Computed values

When gaseous PHCl2 (name: dichlorophosphine) is calculated with PBE0-D3(BJ)//ωB97X-D3(BJ) (remark: not checked against measurements), the adiabatic IP is 9.48 eV, the adiabatic electron affinity E_ea is 1.39 eV and the anion VDE is 3.78 eV.

We ran r2SCAN on P substituting for Sc at the Σ5 (210)[001] symmetric tilt grain boundary in L12 Al₃Sc (solute concentration per unit boundary area: 0.89 nm⁻²) and found that its minimum P-Al internuclear distance is 2.53 angstrom, its minimum P-Sc internuclear distance is 2.74 angstrom and its normal expansion relative to the clean grain boundary is 0.04 angstrom.

When In on Si's site in 4H-SiC (P63mc) (on the hexagonal site of Si, net spin 1 μB at charge 0 and 0 μB at charge -1) is calculated with DD-r2SCAN (remark: such values missed their lab check), the luminescence band width at 0 K for capture of an electron by the defect with charge 0 is 0.39 eV.

When an O vacancy in amorphous In-Zn oxide (In:Zn = 1:5) (mean over sites) is calculated with DD-PBE0 (remark: a learned potential made the glass; not checked against measurements; some of its traps are shallow in r2SCAN, and may ionise in a larger cell), the transition level ε(+2/0) measured down from the CBM is -0.09 eV, the CTL (+2/0) depth from the CBM, including any downhill hop at each charge is -0.17 eV and the E_c − E_t(+2/0), both charges kept at one site is 0.13 eV.

When the reaction H* + H* → H2(g) (recombinative desorption) at the two atoms of one dimer (Ge-H and Ge-H) on otherwise clean Si(001)-2×1, with its top two layers of Ge (cell cross-section 2.36 nm² parallel to the surface) is calculated with HSE06-D3(BJ)//r2SCAN+rVV10 (remark: not checked against measurements; other bonds change too; the surface rearranged as it relaxed), the reaction energy to the separated products is 1.18 eV, the E_rxn, adsorbed final state, no desorption is 1.06 eV and the desorption energy of the gaseous product is 0.11 eV.

When the reaction RuH2(PF3)4(g) + SiH3CH3(g) → RuSi(s) + 4 PF3(g) + 2 H2(g) + CH4(g) is calculated with r2SCAN+rVV10//rev-vdW-DF2 (remark: this method missed its lab check, putting depositions too far uphill), the reaction energy (electronic) is 1.43 eV, the thermodynamic driving force as ΔG of reaction at 200 °C, each gas at 1 bar is -2.17 eV, the thermodynamic driving force as ΔG of reaction at 300 °C, each gas at 1 bar is -2.86 eV and the thermodynamic driving force as ΔG of reaction at 400 °C, each gas at 1 bar is -3.53 eV.

When titanium-doped tetragonal-phase HfO₂ (P42/nmc), doping level 6.25% of cation sites (zero stress, one Hf₃₀Ti₂O₆₄ special quasirandom structure (SQS)) is calculated with HSE06 (remark: not checked against measurements; the tetragonal cell is distorted, and is tetragonal only on average), the minimum pseudocubic lattice parameter is 5.057 angstrom, the intermediate edge length of the pseudocubic cell is 5.059 angstrom and the long-axis lattice parameter of the pseudocubic cell is 5.202 angstrom.

When amorphous FeSi2 (melt-quenched, begun with parallel moments, atoms at rest) is calculated with r2SCAN + Kubo-Greenwood on PBEsol geometries (remark: the same calculation in PBEsol missed its lab check on glasses; the cells have too few levels near the Fermi level for a sure extrapolation; the true value may be far higher, owing to localization; it may even be an insulator; such Si-rich glasses come out far too low; functionals differ widely on it; some moments ended antiparallel, which may not be the lowest order; this functional tends to overestimate metals' moments; a learned potential made the glass), the residual resistivity of one spin channel alone (spin parallel to the starting moments) is 1900 μΩ cm and the residual resistivity of one spin channel alone (spin antiparallel to the starting moments) is 2600 μΩ cm.

When the reaction C6H4N3* + H2 → benzotriazole + H* at a full inhibitor layer of benzotriazole (bound by benzotriazole + OH* → C6H4N3* + H2O; 3.6 per nm²) on amorphous Al₂O₃ with 7.2 OH per 100 Å² of surface (cell footprint 1.11 nm²) is calculated with r2SCAN+rVV10 (remark: one patch of a glass that a learned potential made; other bonds change too; the slab has a lower form), the d_TS(H–N) of the bond formed in the reaction is 1.26 angstrom, the d_TS(H–Al) of the bond formed in the reaction is 1.79 angstrom, the interatomic H–H distance at the TS for a bond that breaks is 1.03 angstrom, the d_TS(N–Al) of the bond cleaved in the reaction is 2.02 angstrom, the lower bound on ν_imag of the transition state is 884 cm-1 and the ZPE contribution to the energy of the transition state measured from the separated reactants is 0.16 eV.

When C on Ga's site in alpha-Ga2O3 (R-3c) (charge +1, C relaxed off the site, no free-carrier scattering, 1e20 defects/cm³) is calculated with PBEsol (partly with r2SCAN force constants) + T-matrix and Boltzmann transport (remark: the same calculation in r2SCAN missed its lab check on dopants that give free carriers), the average phonon-defect scattering rate at 1.5 THz due to the mass difference only is 0.17 ns⁻¹, the average phonon-defect scattering rate at 2 THz due to the mass difference only is 0.54 ns⁻¹, the average phonon-defect scattering rate at 3 THz due to the mass difference only is 2.8 ns⁻¹, the average phonon-defect scattering rate at 4 THz due to the mass difference only is 13 ns⁻¹, the average phonon-defect scattering rate at 6 THz due to the mass difference only is 47 ns⁻¹ and the average phonon-defect scattering rate at 8 THz due to the mass difference only is 50 ns⁻¹.

When the (P_{N} + Fᵢ) complex in wurtzite gallium(III) nitride (P6₃mc) (charge +3, atom: P with 2 N at 1.71 to 1.79 Å and 3 Ga at 2.15 to 2.59 Å, part of the defect) is calculated with HSE06 ΔSCF on r2SCAN geometries (remark: such values missed their lab check, which had only other elements), the P 2p binding energy minus that of phosphorus substituting for gallium in charge state +2 is -2.70 eV.

We ran HSE06 (relaxed in HSE06) on F on O's site in amorphous In-Zn oxide (In:Zn = 5:1) (at an O site originally bonded to In at 2.08 Å, In at 2.17 Å, In at 2.28 Å, In at 2.29 Å) (remark: a learned potential made the glass; not checked against measurements; one site in one model; in a larger cell the conduction band may take its electrons) and found that its transition level ε(+1/-1) measured down from the CBM is -0.62 eV.